First-principles data

rVV10 gives Sb₂SSeTe (No. 12) a calculated bandgap energy of 0.00 eV.
DFT (r2SCAN) gives CsCrSe₂ (No. 166) (remark: doubtful) a directionally averaged hole effective mass (harmonic mean) of 0.871 mₑ.
DFT-PBEsol predicts that the (001) surface plane of TiW₂ (No. 139) (t_film = 14.2 Å) has a calculated bandgap energy of 0.00 eV.
DFT-PBEsol predicts that the (100) surface plane of MgCeSn₂ (No. 121) (t_film = 8.2 Å) has a surface formation energy of 0.85 J/m2.
DFT (r2SCAN) gives the (112̄0) surface plane of BaPdAgZn (No. 160) (t_film = 11.2 Å) a mean nearest-neighbor separation of 2.763 angstrom, a z_max − z_min of the slab's atomic positions of 9.501 angstrom and a shortest interatomic distance of 2.517 angstrom.
DFT-PBEsol gives the (010) surface of Y2IrSi (Amm2) (6.2 Å film) a density of states within about 0.2 eV of the Fermi energy of 0.805 states/eV per atom.
hybrid DFT (HSE06) gives a Mn dopant on a Ni site (MnNi) in MoNiAl₁₀ (No. 148) (1-in-4 replacement) an energy of substitution of 1.34 eV.
DFT-PBEsol gives Ti substituting for V in Mg2VNi9 (P4/mmm) (1 in 4) (remark: doubtful: the average over energy may be far from the value at the Fermi level itself, and can even change the other way) a density of states within about 0.4 eV of the Fermi energy of 1.002 states/eV per atom and a spin polarization around the Fermi energy of -29.29 %.